HSE06 ΔSCF on r²SCAN geometries predicts that a P–vacancy defect pair (PC–VSi) in 4H-silicon carbide (P6_3mc, No. 186) (4H polytype, charge -3, on the Si site with 4 C at 1.88 to 1.89 Å and the C site with 4 Si at 1.89 Å, atom: C with 3 Si at 1.78 Å, 2.1 Å from the defect) (remark: such values missed their lab check) has a C 1s core-level shift relative to the same site in the perfect crystal of -3.00 eV and a ΔE_B(C 1s) relative to the perfect-crystal C site average of -3.02 eV.